Calculated properties

formula & space group & method & result \\
\hline
Na2HgSiTe4 & I-42m & r²SCAN+rVV10 & bulk modulus 26 GPa \\
TaCoSr$_{4}$O$_{8}$ & Cmmm & r²SCAN+U & calculated band-gap energy 2.44 eV \\
Ti3S & Cmcm & r²SCAN & ρ$_{calc}$ 4.86 g cm⁻³; energy above the lowest-energy combination of other phases -13 meV/atom; atomization energy per atom 5.17 eV/atom; D(E$_F$) 0.64 per eV per atom \\
Mg(OH)F & Pnma, No. 62 & HSE & calculated direct band gap 6.96 eV \\
NaTeF5 & Pnma & HSE & calculated direct band gap 6.92 eV; calculated energy gap including spin-orbit interaction 6.81 eV \\
SrAg$_5$In$_7$ & Imm2, No. 44 & r²SCAN+rVV10 & crystal elongation from the Wulff construction 1.01; flatness of the Wulff construction 1.01; Wulff area fraction of the main facet family 21 %; weighted surface energy of the Wulff shape 0.865 J/m^2; E$_{form}$ (5 nm NP) -0.055 eV/atom; equilibrium morphology sphericity 0.97 \\
HfP$_2$S$_6$ & Fdd2, No. 43 & r²SCAN & enthalpy of formation -0.80 eV/atom \\
Ba4H6O & P63mc & r²SCAN & net magnetization 0.00 Bohr magnetons per atom \\